First-principles data

1. AgS2ScSeSn [Cmcm, orthorhombic]: HSE06 calculated min. direct gap 2.10 eV, bandgap calculated with spin–orbit coupling (SOC) 1.32 eV, calculated lowest direct bandgap including spin-orbit interaction 2.06 eV